According to HSE06, Ti₂ZrRuN₄ (P6̄m2, no. 187) has a calculated VBM–CBM gap of 0.00 eV.
According to LDA, YCrNi₄ (F4̄3m, no. 216) has a calculated VBM–CBM gap of 0.00 eV.